Formula  Case  Functional  Remark  Ground-state partial charge on N from Bader analysis [e]  Atoms-in-molecules (AIM) charge on N with the core vacancy present and its charge counted [e]  Bader electron gain ΔN of the adsorbate in response to core ionization (overestimates the transferred charge)
(101) face of alpha-cristobalite SiO$_2$ carrying 4.9 hydroxyls per square nanometre as single silanols  N atom (in C5H15N2O3Sn; bonded to 2 C and Sn; accepting an H bond from O; one of 2 alike) of the adsorbed product of the step O-SnMe(NMe2)2* + O3 → O-Sn(NMe2)2(OOOMe)* (earlier: SnMe(NMe2)3 binds at O-H and loses NMe2 as HNMe2), coverage = 0.61/nm2  r2SCAN on r2SCAN+rVV10 geometries  the product may have lower forms  -1.26  -1.18  0.15